Calculated properties

We ran AM05 on Bi2Ge3O9 (P63/m) and found that its elastic stiffness c33 is 64.8 GPa, its elastic stiffness c44 is 25.8 GPa and its elastic stiffness c66 is 40.7 GPa. When cubic HLi (No. 225) is calculated with optB86b-vdW, the elastic stiffness c33 is 81.7 GPa, the elastic stiffness c44 is 49.4 GPa and the elastic stiffness c66 is 49.4 GPa. Measurements on it find a C44 of 46.37 GPa (B1, single crystal, 298 K).